DFT results

Formula	Symmetry	Theory	K_0 [GPa]
LaNiAsO6	P312, No. 149	r2SCAN meta-GGA	167